Calculated properties

Crystal; System; Method; Remark; net growth per cycle of iridium at a deposition temperature of 100 °C [atoms/nm²]
thermal ALD of iridium on Ir(111) with Ir(N,N'-dimethylacetamidinate)(CO)2 followed by HCOOH; doses: 10 Pa for 2 s then 100 Pa for 10 s, with 5 s purges, Me-amd: N,N'-dimethylacetamidinate; a mean-field microkinetic model on optB88-vdW//rev-vdW-DF2 (worse than guessing on published processes); "this model missed its lab check; the model has no sink for the precursor's carbon, so any that stays limits growth; no growth of Ir, with solid C favoured; that may be false, as this functional puts deposition too far uphill; not yet steady"; 0.050